r2SCAN+D3(BJ)-ATM run on TiAu3Zn2 [P4/mmm], (110)-oriented surface, film 4.3 angstroms in thickness finished: magnetic moment per atom = 0.25 μB/atom
MACE-MPA-0 (machine-learned potential) run on Mo4Rh8Co3Ni [Cm] finished: enthalpy of formation = -0.15 eV/atom
r²SCAN run on Ba6PtNi [P-31c], Pd_Pt, substituted fraction x = 1/4 finished: substitution energy E_sub = 0.85 eV
optB88-vdW run on TaNb3Ni4Pt4 [Pmm2] finished: D(E) averaged from about 0.4 eV below to about 0.4 eV above EF = 0.673 states/eV per atom
r²SCAN run on Hf2GaC [P63/mmc], Zn_Ga, substituted fraction x = 1/8 finished: D(E) averaged from about 0.4 eV below to about 0.4 eV above EF = 0.327 states/eV per atom
PET-OMAD-S (machine-learned potential) run on Hf3Ru4Al [R-3m], neutral Ru vacancy (14-fold site), 32-atom cell, from the pure elements finished: E_f = 2.46 eV
HSE06 run on In5GaAl2As8 [Pm], neutral Al vacancy (site 1 of 2), 32-atom cell, from the pure elements (remark: doubtful) finished: E_f = 4.55 eV
optPBE-vdW run on Sc4As3Te [P63/mmc] finished: D(E) averaged from about 0.4 eV below to about 0.4 eV above EF = 0.336 states/eV per atom